DFT results

crystal  space group  method  density of states within about 0.2 eV of the Fermi level [states/eV per atom]
Ti6PtAu  Pm-3  DFT-PBEsol  1.113